DFT results

| crystal | method | remark | result |
|---|---|---|---|
| a-Al29.5Hf5.6Sr4.8O60.2 | DFT (r2SCAN) | a learned potential made the glass | static dielectric constant 9.79 |
| a-B28.2Ca8.6Si4.1O59.1 | r²SCAN with HSE06's shift | a learned potential made the glass | theoretical Tauc-plot optical bandgap 7.13 eV; RI at 633 nm 1.564 |